DFT results

Task: estimate the r2SCAN + T-matrix result for Fe<sub>Al</sub> in aluminum nitride (charge +1, 4 unpaired electrons) (remark: not checked against measurements; the defect's scattering is probably a little low; a charged defect's resonance can depend on the cell's size; leaves out scattering by the defect's spin or reorientation; sensitive to a small gap between the defect's levels).
Answer: lowest resonant phonon-scattering frequency (sharp or broad, from the scattering phase shifts) 6.3 THz

Q: What does PBEsol (partly with r2SCAN force constants) + T-matrix give for Au<sub>Ga</sub> in gallium(III) nitride (charge -2) (remark: not checked against measurements; the defect's scattering is probably a little low; a charged defect's resonance can depend on the cell's size; from a small supercell, whose images affect the defect strongly; rough, as an atom is too loosely held to be harmonic)?
A: The lowest resonant phonon-scattering frequency (sharp or broad, from the scattering phase shifts) is 1.1 THz.